Q: What does r2SCAN+SOC give for a substitutional Cd impurity at the Ga site in tetragonal GaAl4As2Sb3 (space group I-4m2, #119) (1 in 5) (remark: doubtful: it includes the strain energy of another functional's geometry)?
A: The ΔE_sub is 0.71 eV.

Q: What does r2SCAN give for an orthorhombic YPd2Si(100) slab (space group Pnma, #62) (10.9 Å film)?
A: The DOS within ~0.2 eV of EF is 0.554 states/eV per atom.

Task: estimate the LDA result for Si substituting for Al (12-fold site) in Ti2Co3Al3 (space group P4mm) (1 in 12).
Answer: DOS within ~0.4 eV of EF 0.652 states/eV per atom

Q: What does r2SCAN give for Cu2CoSnS4 (space group I-42m)?
A: The largest local magnetic moment (spin contribution) is 2.304 μB.

Q: What does r2SCAN+SOC give for a neutral vacancy on the Au sublattice in tetragonal AuAg2 (space group I4/mmm, #139) (27-atom cell)?
A: The DOS within ~0.4 eV of EF is 0.254 states/eV per atom.

Task: estimate the PBEsol result for a tetragonal NbVMn2(110) slab (space group P4/mmm, #123) (6.2 Å film) (remark: doubtful).
Answer: work function 4.58 eV

Q: What does PBEsol give for tetragonal Mg4ScZn5 (space group P4/mmm, #123)?
A: The V/N is 17.3 Å^3/atom.

Task: estimate the HSE06+D3(BJ) result for a substitutional Bi impurity at the S site (site 1 of 2) in rhombohedral TaS2 (space group R-3m, #166) (1 in 16).
Answer: ΔE_sub 2.50 eV

Q: What does AM05 give for As substituting for P in SrMgPd5P2 (space group P4/mmm) (1 in 8) (remark: doubtful: it includes the strain energy of another functional's geometry)?
A: The ΔE_sub is 0.61 eV.

Q: What does r2SCAN give for triclinic HfZr5RuS (space group P1, #1)?
A: The V/N is 21.0 Å^3/atom.

Q: What does r2SCAN+rVV10 give for the (110) surface of beta-Co2As2O7 (space group C2/m) (14.9 Å film)?
A: The magnetic moment is 0.55 Bohr magnetons per atom.

Task: estimate the r2SCAN result for orthorhombic LaYRh4Si4 (space group Cmmm, #65).
Answer: length of lattice vector a 5.765 Å, lattice parameter b 5.767 Å and c 10.20 Å

Task: estimate the r2SCAN result for a substitutional As impurity at the Si site in trigonal Ge5Si (space group P31m, #157) (8.33% As).
Answer: length of lattice vector a 6.901 Å, c 6.528 Å, mean distance between the dopant and its 4 nearest neighbours 2.506 Å and relative variation of the volume per atom 0.719 %

Task: estimate the LDA result for the (110) surface of MnAu2Ga (space group Fm-3m) (4.5 Å film) (remark: doubtful: it includes the strain energy of another functional's geometry).
Answer: γ_surf 1.19 J/m²

Q: What does r2SCAN give for trigonal ScPdGe (space group P31m, #157)?
A: The DOS within ~0.4 eV of EF is 0.508 states/eV per atom.

Q: What does r2SCAN give for hexagonal TaFeGe (space group P63mc, #186)?
A: The magnetic moment is 0.52 Bohr magnetons per atom.